Compound; System; Functional; d_min(N_ads-Y_surf) [Å]; Shortest hydrogen bond donated by the adsorbate's N-H group, H···F distance [Å]; Largest change in N–H bond distance upon adsorption [Å]
aniline adsorbed on fluorinated bixbyite Y2O3(111), with 3.1 bridging F per nm²; coverage 0.52 per nm², intact; r2SCAN+rVV10; 2.56; 1.96; 0.012